{"formula": "α-Al2O3", "sg": "R-3c", "case": "Br on O's site", "xc": "DD-RSH-CAM", "remark": "a lower state may be missing; the host's gap may be too wide; this method missed its lab check", "transition level above valence band (+1/-1) [eV]": 8.90, "transition level below conduction band (+1/-1) [eV]": 1.08}
{"formula": "zinc-blende AlAs", "sg": "F-43m", "case": "interstitial Cr", "xc": "HSE06 hybrid DFT", "remark": "a lower state may be missing; less sure for a partly filled d or f shell; a charge may not be stable; this method missed its lab check", "transition level above valence band (+2/+1) [eV]": 0.01, "transition level below conduction band (+2/+1) [eV]": 2.08}
{"formula": "alpha-arsenic triselenide", "case": "substitutional Si on the As site (SiAs), Wyckoff position 4e, coordinated by 3 Se at 2.42 Å on average", "xc": "r2SCAN+rVV10 with HSE06 band edges", "remark": "a charge may not be stable; this method missed its lab check", "transition level above valence band (+1/0) [eV]": 1.14, "transition level below conduction band (+1/0) [eV]": 0.86, "transition level above valence band (0/-1) [eV]": 1.20, "transition level below conduction band (0/-1) [eV]": 0.80}
{"formula": "N dopant at the O site of amorphous In-Ga-O with cation ratio In:Ga = 3:1", "case": "O site originally coordinated by Ga (1.85 Å) and three In (2.17, 2.31 and 2.32 Å)", "xc": "HSE06 hybrid DFT", "remark": "a learned potential made the glass; not checked against measurements, and a related check on crystals missed; one site in one model; includes a lasting rearrangement of the glass", "transition level above valence band (+1/-1) [eV]": 1.62}
{"formula": "α-quartz silica", "case": "interstitial Au atom (Au_i), net magnetization 1 μB (q = +2), 0 μB (q = +1)", "xc": "HISS", "remark": "this method missed its lab check", "transition level above valence band (+2/+1) [eV]": 1.31, "transition level below conduction band (+2/+1) [eV]": 7.67}
{"formula": "zinc-blende AlP", "sg": "F-43m", "case": "interstitial F", "xc": "HSE06 hybrid DFT", "remark": "a lower state may be missing; this method missed its lab check", "transition level above valence band (+1/-1) [eV]": 0.71, "transition level below conduction band (+1/-1) [eV]": 1.57}
{"formula": "4H-silicon carbide", "case": "interstitial Ag atom (Ag_i), spin-polarized, total moment 1 μB at charge state +2 and 0 μB at charge state +1, not the lowest-energy structure but a metastable one at charge state +1", "xc": "DD-r2SCAN", "transition level above valence band (+2/+1) [eV]": 0.74, "transition level below conduction band (+2/+1) [eV]": 2.76}
{"formula": "diamond cubic silicon", "case": "interstitial Rh atom (Rh_i), net magnetization 2 μB (q = +1), 1 μB (q = 0)", "xc": "HISS", "remark": "this method missed its lab check", "transition level above valence band (+1/0) [eV]": 0.36, "transition level below conduction band (+1/0) [eV]": 1.06}
{"formula": "a vacancy of Te beside a vacancy of Te in the same plane in free-standing monolayer 2H-WTe2", "xc": "HSE06 hybrid DFT", "remark": "such values missed their lab check", "transition level above valence band (-1/-2) [eV]": 1.33, "transition level below conduction band (-1/-2) [eV]": 0.19, "transition level relative to the vacuum level (-1/-2) [eV]": -3.66}
{"formula": "wurtzite gallium nitride", "case": "interstitial F atom (F_i)", "xc": "HSE06 hybrid DFT", "remark": "a lower state may be missing; the host's gap may be too narrow; this method missed its lab check", "transition level above valence band (+1/-1) [eV]": 0.73, "transition level below conduction band (+1/-1) [eV]": 2.49}
{"formula": "IGZO", "sg": "#10", "case": "substitutional S on the O site (SO), cation-ordered model, O sublattice site surrounded by 2 Ga + 2 Zn at 2.03 Å on average, spin moment 0 μB at charge +2 and 1 μB at charge +1, higher-energy local minimum at charge +2", "xc": "r2SCAN meta-GGA", "remark": "one charge is never the lowest (negative U); one charge would lose its carrier to a band; this method missed its lab check", "transition level above valence band (+2/+1) [eV]": -0.28, "transition level below conduction band (+2/+1) [eV]": 2.07}
{"formula": "N on Se's site beside a vacancy of Se in the same plane in free-standing monolayer 2H-WSe2", "xc": "r2SCAN+rVV10 + spin-orbit coupling", "remark": "such values missed their lab check", "transition level above valence band (+1/0) [eV]": -0.34, "transition level below conduction band (+1/0) [eV]": 1.75, "transition level relative to the vacuum level (+1/0) [eV]": -5.43, "transition level above valence band (0/-1) [eV]": 0.41, "transition level below conduction band (0/-1) [eV]": 1.00, "transition level relative to the vacuum level (0/-1) [eV]": -4.67}